First-principles data

[harmonic transition-state theory on rev-vdW-DF2] reaction Ta(CH3)* + H* → Ta* + CH4* on N-terminated ε-TaN(10-11) (remark: this method missed its lab check on barriers; the saddle is only one stage's, and another may be higher; DFT didn't follow the whole path): log10 of the forward rate coefficient in s⁻¹ per surface site at 200 °C, for unit coverages of the reactants = -4.2, log10 of the forward rate coefficient in s⁻¹ per surface site at 300 °C, for unit coverages of the reactants = -1.1, log10 of the forward rate coefficient in s⁻¹ per surface site at 400 °C, for unit coverages of the reactants = 1.2, log10(k_rev/s⁻¹) at 300 °C, per site at unit coverages = 11.1
[r²SCAN ΔSCF on r²SCAN+rVV10 geometries] adsorbate-free Ir(111), O atom (bonded to N) of intact adsorbed NO, coverage 0.98 per nm² (remark: not checked against measurements): O 1s binding energy shift relative to O bonded to 2 H in gas-phase H2O, with the work function of the adsorbate-free surface added = -3.89 eV, O 1s BE shift due to initial-state effects, relative to O with bonds to 2 H in H2O vapor, with the adsorbate-free surface's WF added = 2.24 eV, core-hole relaxation component of the oxygen 1s binding energy shift relative to O bonded to 2 H in an isolated H2O molecule, vacuum-aligned by adding the work function of the adsorbate-free slab = -6.13 eV
[harmonic transition-state theory on rev-vdW-DF2] the reaction MoOI* → MoI* + O* on Si-terminated Mo3Si(110) (remark: this method missed its lab check on barriers): log10 k_fwd (s⁻¹) at 200 °C = 2.3, log10 k_fwd (s⁻¹) at 300 °C = 4.2, log10 k_fwd (s⁻¹) at 400 °C = 5.5, log10(k_rev/s⁻¹) at 300 °C, per site at unit coverages = 8.2
[HSE06] β-silicon nitride, Y_{Si}, net spin 2 μB at charge +1 and 1 μB at charge 0 (remark: it has rearranged away from the named sites; such energies were too low in their lab check): vertical emission energy for radiative electron capture at charge state +1 = 4.53 eV, vertical photoionisation energy for hole release from charge state +1 = 1.23 eV